Simulation summary

Si-I, nearest-neighbor N<sub>i</sub>–Sb<sub>Si</sub> pair, charge +1, spin 1/2, about Cs symmetry, nucleus: Si with 3 Si at 2.34 to 2.36 Å and 1 Sb at 2.66 Å, 5.89 Å from the atom with the most spin / PBEsol on HSE06 geometries (remark: sensitive to the k-mesh) / net spin within the atom's Voronoi cell 0.089 electrons
Ta at the Ru(0001)/TiN(111) coincidence interface with N-terminated TiN, substituting at the most open Ru lattice site, areal density one solute per 1.01 nm², 16:13 cell matching, rotation angle 13.9°, TiN in-plane strains of 0.3% and 0.3% / r2SCAN (remark: not checked against measurements; an idealized interface, with no sites tried inside the TiN) / E<sub>seg</sub> relative to a substitutional site in bulk Ru (negative if bound) -0.13 eV
the gas-phase dissociation acnac⁺ (rearranged) → CH3CCHC(O)CH3⁺ + NMe, parent molecule: the neutral radical of the 4-methylamino-3-penten-2-onato ligand / ωB97M-V//ωB97X-D3(BJ) (remark: not checked against measurements) / dissociation energy at 0 K 5.45 eV
gas-phase reaction Si(allyl)H3 → SiH3 + allyl / CCSD(T)//PBE0-D3(BJ) (remark: not checked against measurements; the program warned about an electronic state) / bond-breaking enthalpy at 298 K 300.6 kJ mol⁻¹
amorphous HfO2 with 6.7 OH per nm², (cyclopentadienyl)tris(dimethylamido)hafnium adsorbed on a full inhibitor layer of butanoic acid (bound by nPrCOOH + OH* → C4H7O2* + H2O; 5.0 per nm²), less one molecule per cell,, 1.19 nm² cell / transition-state theory on ωB97M-V//r2SCAN+rVV10 (remark: not checked against measurements; one patch of a glass that a learned potential made; with estimated vibrations) / Arrhenius E<sub>a</sub> for molecular desorption at 250 °C 1.05 eV / log10 k<sub>des</sub> (k<sub>des</sub> in s⁻¹) for desorption of the intact molecule at 150 °C 6.6 / log10 k<sub>des</sub> (k<sub>des</sub> in s⁻¹) for desorption of the intact molecule at 250 °C 9.0 / log10 k<sub>des</sub> (k<sub>des</sub> in s⁻¹) for desorption of the intact molecule at 350 °C 10.6
interstitial H near the interface of amorphous Al2O3 on β-Ga2O3(-201), z = 1.2 Å into a-Al<sub>2</sub>O<sub>3</sub> (z = 0 at interface 2), nearest bonded atoms 1 O at q = +1 and 1 Ga at q = -1 / HSE06 (remark: one site in one model; one charge is only metastable; this method missed its lab check; includes rebonding) / vertical level above valence band of β-Ga2O3 (charge 0 to +1) 0.43 eV / E(q = +1, geometry of q = 0) − E(q = +1, relaxed geometry) 5.44 eV / mass-weighted displacement ΔQ between charge states +1 and 0 4.2 amu^½ Å
In<sub>2</sub>O<sub>3</sub> in the amorphous phase, O atom (bonded to 3 In; to 4 In without the defect; 3.58 Å from the defect) at an O vacancy holding one H (charge -1; as H on metal; the missing O was bonded to 3 In; nearest metals In at 1.8 Å, In at 1.9 Å, In at 2.2 Å, In at 3.5 Å and In at 3.5 Å) / HSE06 on r2SCAN geometries (remark: such values missed their lab check; a learned potential made the glass; it may ionize in a larger cell; metals trap two of the electrons, and in HSE06 such forms are almost never as stable as charge +1) / C_Q(¹⁷O) 3.78 MHz
reaction Ru(CH3C(CH)CHC(CH2)CH3)(EtCp)* → Ru(EtCp)* + CH3C(CH)CHC(CH2)CH3* on Ru(0001) / harmonic transition-state theory on rev-vdW-DF2 (remark: this method missed its lab check on barriers; the barrier may be far too high, as the path may not begin at the reactant's lowest pose) / log10 of the forward rate constant in s⁻¹ at 200 °C 9.3 / log10 of the forward rate constant in s⁻¹ at 300 °C 9.9 / log10 of the forward rate constant in s⁻¹ at 400 °C 10.4 / base-10 logarithm of the per-site reverse rate constant in s⁻¹ at 300 °C and unit coverages 6.8